Computed values

| compound | symmetry | system | functional | remark | slope of defect formation energy vs. (001) biaxial tensile strain, charge state +1, Fermi level at VBM [meV/%] | dE_f/dε for uniaxial stress ∥ [100] (ε > 0 in tension, q = +1, E_F = E_VBM, min. over orientations) [meV/%] | upper limit over orientations of the formation energy vs. tensile strain slope, uniaxial stress along [100], charge +1, Fermi energy at the valence band edge [meV/%] |
|---|---|---|---|---|---|---|---|
| alpha-quartz SiO2 | P3221 | B on Si's site next to interstitial Li, in its lowest form at each charge | HSE | the supercell may bias an open shell's anisotropy; not checked against measurements | -18 | -47 | 22 |